Calculated properties

## IrTiSi2 [Pmn2_1, No. 31]
PBE results
E_form: -0.59 eV/atom